Computed values

When CNH adsorbed on the Co/Si-terminated CoSi2(110) surface is calculated with rev-vdW-DF2 (remark: this method missed its lab check), the ΔE_form with CH4, NH3 and H2 gases as the energy reference is 2.00 eV.
We ran optB88-vdW//rev-vdW-DF2 on W((CH3)3CN) adsorbed on W(110) (remark: the same calculation in rev-vdW-DF2 missed its lab check; a bond is so stretched that an adsorbate may be little more than its pieces; a ligand is bound by another atom than usual) and found that its formation energy referenced to solid W and gas-phase CH4, NH3 and H2 is 1.90 eV.
When atomic ruthenium on the Ru(0001) surface precovered with boron at 23.6 atoms/nm² (slab cell with a surface area of 1.02 nm²) is calculated with RPBE//rev-vdW-DF2 (remark: the same calculation in rev-vdW-DF2 missed its lab check on clean surfaces; the layer has a lower arrangement that the search missed; the search may have missed a lower arrangement of the layer), the ΔEf (reference: Ru(s)) is -0.36 eV and the coverage-induced change in adsorption energy from the clean surface (positive if weaker) is -1.59 eV.
We ran HISS on H interstitial near the amorphous Al2O3/amorphous SiO2 interface (amorphous SiO2 layer, 1.5 Å away from interface 2, bonded to 1 oxygen when the charge is +1 and to 1 aluminum when it is -1, Fermi level at the top of the valence band of amorphous Al2O3, with respect to H2 molecules) (remark: one site in one model; not checked against measurements) and found that its E_form(q = +1) is -4.03 eV and its E_form(q = -1) is 5.47 eV.